Computed values

Formula & Space group & Case & Theory & Result \\
\hline
Y$_{2}$GeO$_{5}$ & No. 15 & Cu replacing Ge, 1 in 4 & r2SCAN & ΔE$_{sub}$ 6.24 eV \\
In$_{4}$AlP$_{4}$Sb & No. 8 & neutral In vacancy defect (site 1 of 4), 30-atom cell & PBE0 & calculated width of the largest electronic gap close to E$_{F}$ 0.444 eV; calculated occupied-unoccupied gap 0.000 eV; largest local magnetic moment (spin contribution) 0.323 Bohr magnetons \\